According to PET-OMAD-S (machine-learned potential), Pt$_{2}$Si$_{2}$TiZr in P$\bar{4}$m2 (-4.5% biaxial strain in the (001) plane) has a minimum optical phonon frequency ω$_{min}$ at the Γ point (imaginary modes negative) of 103.4 cm⁻¹.
At the LDA level, Al2GeS in I-42d (-1.5% biaxial strain in the (110) plane, other dimensions held) shows a minimum optical phonon frequency ω$_{min}$ at the Γ point (imaginary modes negative) of 86.43 cm⁻¹.
According to PET-OMAD-S (machine-learned potential), ZnZr$_{3}$ in Pm$\bar{3}$n has a minimum optical phonon frequency ω$_{min}$ at the Γ point (imaginary modes negative) of 93.73 cm⁻¹.
At the MACE-MPA-0 (machine-learned potential) level, Bi$_{4}$CdSr$_{4}$Zn in Cm (+3.6% biaxial strain in the (001) plane, other dimensions held) shows a minimum optical phonon frequency ω$_{min}$ at the Γ point (imaginary modes negative) of 35.54 cm⁻¹.
According to PBEsol, CuGe$_{2}$LaRh in I$\bar{4}$m2 has a minimum optical phonon frequency ω$_{min}$ at the Γ point (imaginary modes negative) of 53.05 cm⁻¹.
According to PBEsol, Al$_{2}$CaGe$_{2}$ in P$\bar{3}$m1 has a minimum optical phonon frequency ω$_{min}$ at the Γ point (imaginary modes negative) of 89.66 cm⁻¹.
According to SevenNet-0+D3(BJ) (machine-learned potential), BiSbSe3 in Pmn21 has a minimum optical phonon frequency ω$_{min}$ at the Γ point (imaginary modes negative) of 17.61 cm⁻¹.
According to PBEsol, RbYTe2 in P63/mmc has a minimum optical phonon frequency ω$_{min}$ at the Γ point (imaginary modes negative) of 29.93 cm⁻¹, a directionally averaged lattice thermal conductivity κ$_{L}$ at 300 K of 2.293 W/(m K), an in-plane (⊥ c) lattice thermal conductivity at 300 K of 2.623 W/(m K), a c-axis lattice thermal conductivity at 300 K of 1.634 W/(m K) and a directionally averaged lattice thermal conductivity at 300 K without isotope scattering of 2.316 W/(m K).
According to MACE-MPA-0 (machine-learned potential), Bi2O2Te in I4/mmm has a minimum optical phonon frequency ω$_{min}$ at the Γ point (imaginary modes negative) of 34.67 cm⁻¹.
At the PBEsol level, Ni$_{2}$Sc$_{2}$Si in Immm (-0.75% biaxial strain in the (001) plane) shows a minimum optical phonon frequency ω$_{min}$ at the Γ point (imaginary modes negative) of 162.4 cm⁻¹.
At the MACE-MPA-0 (machine-learned potential) level, CuGaPdZn in F$\bar{4}$3m shows a minimum optical phonon frequency ω$_{min}$ at the Γ point (imaginary modes negative) of 101.0 cm⁻¹.
According to PBEsol, AsNV$_{2}$ in P6$_{3}$/mmc has a minimum optical phonon frequency ω$_{min}$ at the Γ point (imaginary modes negative) of 111.4 cm⁻¹, a phonon-limited in-plane resistivity ρ$_{ab}$ at 300 K of 37.67 μΩ cm, a phonon resistivity ρ$_{ph}$ parallel to c at T = 300 K of 32.69 μΩ cm, an electron-phonon interaction constant lambda of 0.688 and a 300 K electron mean free path of 2.726 nm.
At the r²SCAN level, Cu$_{2}$Ni in C2/m shows a minimum optical phonon frequency ω$_{min}$ at the Γ point (imaginary modes negative) of 156.1 cm⁻¹.
At the PBEsol level, CNbSiTi in Pmm2 shows a minimum optical phonon frequency ω$_{min}$ at the Γ point (imaginary modes negative) of 77.52 cm⁻¹.
According to PET-OMat-S (machine-learned potential), Mn$_{4}$STe$_{3}$ in R3m (remark: not the ground state) has a minimum optical phonon frequency ω$_{min}$ at the Γ point (imaginary modes negative) of 21.39 cm⁻¹.
According to SevenNet-0+D3(BJ) (machine-learned potential), AgCs$_{3}$Rb$_{2}$Sb$_{2}$ in R$\bar{3}$m has a minimum optical phonon frequency ω$_{min}$ at the Γ point (imaginary modes negative) of 34.64 cm⁻¹.